- (101)-oriented alpha-cristobalite SiO₂ with 4.9 Q3 Si-OH surface sites per nm², band of the bend of OH bonded to Si (mixed with the Si-O stretch of OH bonded to Si; motion of the slab's own bonds; 5 modes per cell) at the reacting site after the step O-HfCl3* + Me2NNH2 → O-HfCl2(NHNMe2)* + HCl (earlier: HfCl4 binds at O-H and loses Cl as HCl), A_cell = 1.6 nm²: DFT (PBEsol) (remark: such values missed their lab check in r2SCAN+rVV10; the product may have lower forms) intensity-weighted centroid of the harmonic frequencies 858 1/cm